DFT results

PdPt3S8 (P-3m1); SevenNet-0 (machine-learned potential) (remark: doubtful: it includes the strain energy of another functional's geometry); enthalpy of mixing ΔH$_{mix}$ from the P-3m1 end members PdS$_{2}$ and PtS$_{2}$ -2.038 meV/atom